Computed values

With DD-RSH-CAM, we obtain for fluorine at the tellurium position (F_Te) in ZnTe (F-43m, no. 216) a distance between F and its nearest neighbor Zn in the +1 charge state of 1.99 Å, a F off-site displacement, q = +1 of 0.80 Å, a distance between F and its nearest neighbor Zn in the -1 charge state of 1.97 Å and a F off-site displacement, q = -1 of 1.16 Å.